First-principles data

Formula  Space group  System  Theory  Remark  Result
C2GePb  P3m1  at 1 GPa  r2SCAN+rVV10  -  relative volume variation -1.138 %
F2FeS6  P-1  FM ordering  r2SCAN+rVV10  -  net magnetic moment μ 0.44 μB/atom
Fe5Pb  P-3m1  -  DFT-PBEsol  -  volume 13.1 A^3/atom
C2H6Cl2SO  P21  -  PET-MAD-S 1.6+D3(BJ) (machine-learned potential)  -  volume 13.1 A^3/atom
NiO6VY2  R-3  -  DFT-r2SCAN  doubtful  calculated density 5.797 g/cm3; average nearest-neighbor distance 1.984 Å; lattice parameter a 5.457 Å; c lattice constant 12.78 Å; Y-site bond length averaged over the 3 nearest neighbours 2.213 Å
face-centered cubic argon  -  -  mTASK  doubtful  directional harmonic mean hole mass ⟨1/m_h*⟩⁻¹ 3.563 m_e
CoV11  Immm  uniaxial [001] strain of +1.2%  DFT-r2SCAN  -  average DOS within approximately ±0.4 eV of the Fermi level 1.241 states/eV per atom; strain-induced change in total energy 0.722 meV atom⁻¹; uniaxial stress (tension positive) 1.024 GPa
Mo6Nb  R-3m  biaxial ε_∥ = -1.2%, (0001) plane  DFT-r2SCAN  -  lattice parameter a 4.433 Å; c lattice constant 19.48 Å; calculated density 10.05 g/cm3; average nearest-neighbor distance 2.715 Å; shortest center-to-vertex distance in the Nb coordination polyhedron 2.730 Å; d_max from Nb to its first coordination shell 2.802 Å